When the P21/c monoclinic phase of Hf0.25Zr0.75O2 with Ge dopants occupying 6.25% of cation sites (zero stress, one Zr23Hf7Ge2O64 special quasirandom structure (SQS)) is calculated with HSE06 hybrid DFT (remark: not checked against measurements), the pseudocubic lattice parameter, shortest axis is 5.126 angstrom, the length of the middle pseudocubic axis is 5.139 angstrom and the maximum pseudocubic lattice parameter is 5.347 angstrom.
When lead-doped HfO2, monoclinic P21/c polymorph, 9.38% cation-site substitution, 4.69% of O sites vacant as compensation (zero stress, one Hf29Pb3O61 special quasirandom structure (SQS)) is calculated with r2SCAN+rVV10 (remark: not checked against measurements), the pseudocubic lattice parameter, shortest axis is 5.052 angstrom, the length of the middle pseudocubic axis is 5.230 angstrom and the maximum pseudocubic lattice parameter is 5.271 angstrom.
We ran DFT (PBEsol) on antipolar orthorhombic (Pbca) HfO2 with Fe on 18.8% of the cation sites and compensating vacancies on 4.69% of the O sites (stress-free, one quasi-random Hf26Fe6O61 cell) (remark: not checked against measurements) and found that its pseudocubic lattice parameter, shortest axis is 4.975 angstrom, its length of the middle pseudocubic axis is 5.036 angstrom and its maximum pseudocubic lattice parameter is 5.185 angstrom.
When antipolar o-ZrO2 (Pbca) with 3.12% Ca cation substitution compensated by 1.56% vacancies on the O sublattice (coherent with the (001) plane of the polar phase at -1% biaxial strain, in its own most stable orientation, one SQS supercell (Zr31CaO63)) is calculated with r2SCAN+rVV10 (remark: not checked against measurements), the pseudocubic lattice parameter, shortest axis is 5.014 angstrom, the length of the middle pseudocubic axis is 5.129 angstrom and the maximum pseudocubic lattice parameter is 5.220 angstrom.